Computed values

| Formula | Symmetry | Case | Theory | Remark | Result |
|---|---|---|---|---|---|
| tetragonal AlTiN2 | I4_1/amd | point defect B_i, most stable site, B next to 3 N and 1 Al, B taken from B2H6 with release of H2 | RPBE on rescaled r2SCAN geometries | not checked against measurements | E_sol (no ZPE) 5.21 eV; solution energy including r2SCAN zero-point energy 4.94 eV |
| non-crystalline In–Ga–Zn oxide with [In]:[Ga]:[Zn] = 1:4:1 | - | Ga atom (bonded to 5 O; to 4 O without the defect; 2.47 Å from the defect) at interstitial H (charge -1; as a hydroxyl; nearest metals Ga at 2.5 Å, Zn at 2.5 Å, Ga at 2.5 Å, Ga at 2.5 Å and Ga at 2.7 Å) | HSE06 on r2SCAN geometries | such values missed their lab check; a learned potential made the glass; metals trap two of the electrons, and in HSE06 such forms are almost never as stable as charge +1; includes a lasting rearrangement of the glass | NQCC C_Q for Ga-71 -5.8 MHz |